DFT results

FrCoBr3 in P63/mmc, neutral Br vacancy, 30-atom cell, from the pure elements / DFT-PBEsol / defect formation enthalpy ΔHf: 1.27 eV
MoIrSi in Pnma, No. 62, neutral missing Si atom, 24-atom cell, from the pure elements / r²SCAN-L (remark: doubtful: it includes the strain energy of another functional's geometry) / defect formation enthalpy ΔHf: 2.57 eV
CaNbPd₆ in P4/mmm, No. 123, neutral missing Pd atom (next to 4 Nb and 8 Pd), 32-atom cell, from the pure elements / DFT-PBEsol / defect formation enthalpy ΔHf: 2.07 eV
CdZn3S2Te2 in Pm, neutral Zn-on-S antisite (next to 1 Cd and 3 Zn), 32-atom cell, from the pure elements / DFT-r2SCAN / defect formation enthalpy ΔHf: 4.06 eV
RuPt₄NiGe₄ in Amm2, No. 38, neutral interstitial C, 30-atom cell, from the pure elements / DFT-HSE06 (remark: doubtful: it includes the strain energy of another functional's geometry) / defect formation enthalpy ΔHf: 1.74 eV
SnGe in P2₁, No. 4, neutral missing Ge atom (site 1 of 3), 24-atom cell, Sn-rich / DFT-r2SCAN / defect formation enthalpy ΔHf: 1.93 eV
Nb₄V₂CN₅ in P3m1, No. 156, neutral interstitial O, 48-atom cell, from the pure elements / AM05 (remark: doubtful: it includes the strain energy of another functional's geometry) / defect formation enthalpy ΔHf: 3.25 eV
In₆P₂AsSb₃ in Pm, No. 6, neutral Sb-on-In antisite defect (site 6 of 6), 24-atom cell, from the pure elements / DFT-r2SCAN / defect formation enthalpy ΔHf: 1.68 eV
Sc₃SiC in Pm3̄m, No. 221, neutral missing Sc atom, 40-atom cell, from the pure elements / DFT-r2SCAN / defect formation enthalpy ΔHf: 2.45 eV
Sc8C3N in R-3m, neutral Sc vacancy (next to 3 C), 24-atom cell, from the pure elements / r²SCAN+rVV10 (remark: doubtful: it includes the strain energy of another functional's geometry) / defect formation enthalpy ΔHf: 4.66 eV
TiAl₃ in P6₃/mmc, No. 194, neutral Ti-on-Al antisite defect, 48-atom cell, Ti-rich / PET-OMat-S (machine-learned potential) / defect formation enthalpy ΔHf: -0.67 eV
In₃Al₃As₅Sb in P3m1, No. 156, neutral missing Al atom (next to 1 As and 3 Sb), 36-atom cell, from the pure elements / DFT-r2SCAN (remark: doubtful) / defect formation enthalpy ΔHf: 2.88 eV
GaAl₂AsSb₂ in Cm, No. 8, neutral missing Al atom (next to 1 As and 3 Sb), 36-atom cell, from the pure elements / DFT-PBEsol / defect formation enthalpy ΔHf: 2.56 eV
Ba₂GeO₂Te₂ in P2₁/m, No. 11, neutral missing Te atom (site 1 of 2), 28-atom cell, from the pure elements / PET-MAD-S 1.6+D3(BJ) (machine-learned potential) / defect formation enthalpy ΔHf: 1.75 eV
Hg₂Zn₄S₃Se₃ in P1, No. 1, neutral missing Zn atom (site 1 of 4), 24-atom cell, from the pure elements / DFT-PBEsol (remark: doubtful) / defect formation enthalpy ΔHf: 3.26 eV
MgGa₅ in R32, No. 155, neutral missing Mg atom, 24-atom cell, Ga-rich / PET-MAD-S 1.6 (machine-learned potential) / defect formation enthalpy ΔHf: 0.83 eV
CoTeI in Pmmn, neutral I vacancy, 24-atom cell, from the pure elements / optB88-vdW (remark: doubtful: it includes the strain energy of another functional's geometry) / defect formation enthalpy ΔHf: 2.01 eV
Nb2Ti3C5 in R-3m, neutral C vacancy (site 1 of 3), 40-atom cell, from the pure elements / DFT-r2SCAN / defect formation enthalpy ΔHf: 0.97 eV
Ti₂Pt₂GeSi in R3m, No. 160, neutral missing Ge atom (site 2 of 2), 48-atom cell, from the pure elements / SCAN+rVV10 (remark: doubtful: it includes the strain energy of another functional's geometry) / defect formation enthalpy ΔHf: 4.68 eV
IrNi3CuAl5 in P4mm, neutral Ni vacancy (next to 8 Al), 40-atom cell, from the pure elements / DFT-PBEsol / defect formation enthalpy ΔHf: 1.23 eV
TiRh₄Zn₂Ge in P4/mmm, No. 123, neutral Ti-on-Rh antisite defect, 32-atom cell, from the pure elements / PET-OMAD-S (machine-learned potential) / defect formation enthalpy ΔHf: 1.29 eV
Ti₃Fe in Cmcm, No. 63, neutral missing Ti atom (14-fold site), 24-atom cell, Fe-rich / r²SCAN+rVV10 (remark: doubtful: it includes the strain energy of another functional's geometry) / defect formation enthalpy ΔHf: 2.81 eV
HgSnAs₂ in I4̄2d, No. 122, neutral Hg-on-As antisite defect, 32-atom cell, from the pure elements / r²SCAN+rVV10 (remark: doubtful: it includes the strain energy of another functional's geometry) / defect formation enthalpy ΔHf: 0.99 eV
LaFeRuGe₂ in I4̄m2, No. 119, neutral interstitial C, 25-atom cell, from the pure elements / DFT-HSE06 (remark: doubtful: it includes the strain energy of another functional's geometry) / defect formation enthalpy ΔHf: 1.15 eV